Calculated properties

| formula | symmetry | functional | calculated band-gap energy [eV] |
|---|---|---|---|
| MgAl2Se4 | I422 | AM05 | 0.4 |
| KSeO₂F (potassium fluoroselenite) | P2₁/m | RS-DDH | 6.6 |